the gas-phase reaction GeF4(PMe3) → GeF4 + PMe3 was studied in PBE0-D3(BJ), where its length of the Ge-P bond to the dissociating ligand before dissociation equals 2.422 Å, its Σ(Wiberg-Mayer bond orders) to the leaving ligand equals 0.60, its inverse compliance constant of the breaking bond equals 100 N/m, its Σq_Bader over the atoms of the leaving ligand, reactant state equals 0.37 e and its unrelaxed electronic dissociation energy equals 213 kJ/mol.

A nearest-neighbor V_Hf–V_O pair in monoclinic HfO2 (P21/c) (charge -1, spin 1/2, on the O site with 3 Hf at a mean 2.08 Å, about C1 symmetry, nucleus: Hf with 7 O at 2.04 to 2.26 Å, 4.6 Å from the atom with the most spin) was studied in PBEsol on HSE06 geometries (remark: this charge is never the stable one; the isotropic part lacks core polarization), where its isotropic hyperfine coupling constant of ¹⁷⁷Hf equals 1.55 MHz and its dipolar ¹⁷⁷Hf hyperfine coupling constant T (A∥ = a_iso + 2T) equals 0.99 MHz.

Within r2SCAN+rVV10, perovskite-structured CaHfO3 ((001) film at -3% biaxial strain, space group P21/m) (remark: not checked against measurements) is found to have an average distance from Ca to its bonded neighbors of 2.397 Å, a length of the shortest bond to any calcium atom of 2.262 Å, a Ca-site ECoN of 6.4, a largest deviation of Ca from its ideal lattice site of 0.32 Å, an average distance from Hf to its bonded neighbors of 2.058 Å and a length of the shortest bond to any hafnium atom of 2.034 Å.

Within scalar-relativistic ωB97M-V, an isolated pair of neutral La and Lu atoms (lowest electronic state found, head-on collision, by centre-of-mass energy) (remark: not checked against measurements) is found to have a distance of closest approach at 1 eV of 2.153 Å, a distance of closest approach at 3 eV of 2.026 Å, a distance of closest approach at 10 eV of 1.809 Å, a distance of closest approach at 30 eV of 1.546 Å, a distance of closest approach at 100 eV of 1.252 Å and a distance of closest approach at 300 eV of 0.996 Å.

Within transition-state theory with Eckart tunneling on PW6B95-D3(BJ)//ωB97X-D3(BJ), the protolytic ligand substitution of TiBr4(g) with (CH3)3CNH2(g) that produces Ti((CH3)3CNH)Br3(g) and releases HBr(g) (remark: the same calculation in ωB97M-V missed its lab check on rates) is found to have a common logarithm of the high-pressure limiting rate coefficient in cm³ molecule⁻¹ s⁻¹ at 100 °C of -21.9, a common logarithm of the high-pressure limiting rate coefficient in cm³ molecule⁻¹ s⁻¹ at 200 °C of -20.4, a common logarithm of the high-pressure limiting rate coefficient in cm³ molecule⁻¹ s⁻¹ at 300 °C of -19.4 and a common logarithm of the high-pressure limiting rate coefficient in cm³ molecule⁻¹ s⁻¹ at 400 °C of -18.7.

Within PBEsol on rescaled r2SCAN geometries, C at a vacancy trap on the Ti sublattice of TiAl intermetallic (P4/mmm) (C next to 2 Al and 3 Ti, including the vacancy's formation, C taken from diamond, removed Ti referred to the pure element) (remark: not checked against measurements; run without spin, though r2SCAN would give the crystal moments; a site further from the vacancy may bind it more) is found to have an energy of solution ΔE_sol (ZPE not included) of 1.70 eV.

Within HSE06, C_i in alpha-Si3N4 (remark: a lower state may be missing; a charge may not be stable; the host's gap may be too narrow; this method missed its lab check) is found to have an acceptor ionization energy (0/-) of 3.10 eV, a (0/-) level's depth below the conduction band minimum of 3.03 eV, a (-/2-) level relative to the valence band maximum of 3.12 eV and a (-/2-) level's depth below the conduction band minimum of 3.01 eV.

surface decomposition of SiFI3* to SiI3* + F* on the Si termination of NiSi2(111) was studied in rev-vdW-DF2 (remark: not checked against measurements), where its reaction energy with each species adsorbed separately equals -1.08 eV.

Within r2SCAN+rVV10, vacancy-compensated Sc-doped HfO2 (monoclinic, P21/c) with 6.25% Sc on cation sites and 1.56% vacancies on O sites (clamped to the polar phase's (001) plane at +2% biaxial strain, in its own lowest orientation, one quasi-random Hf30Sc2O63 cell) (remark: not checked against measurements) is found to have a minimum pseudocubic lattice parameter of 5.117 Å, an intermediate edge length of the pseudocubic cell of 5.119 Å and a longest cell edge in the pseudocubic setting of 5.329 Å.

a t-Hf0.5Zr0.5O2 (112) slab in vacuum (P42/nmc, 8 cation layers) (indexed on a 3.6 × 3.6 × 5.2 Å cell, Hf and Zr in alternate planes, bare) was studied in HSE06 on r2SCAN+rVV10 geometries (remark: not checked against measurements), where its E(parent bulk) − E(monoclinic P21/c bulk) equals 124.8 meV per cation.

one H2O molecule on free-standing pristine hexagonal bilayer SiO2 (in its physisorption well) was studied in r2SCAN+rVV10, where its calculated Γ-point energy gap Eg in a supercell with 84 sheet atoms equals 5.00 eV.

Within optB88-vdW//rev-vdW-DF2, the reaction Co(tmeda)* → Co* + tmeda* on Si-terminated CoSi2(111) (tmeda: tetramethylethylenediamine) (remark: this method puts whole depositions too far uphill) is found to have a reaction energy with each species adsorbed separately of 0.16 eV.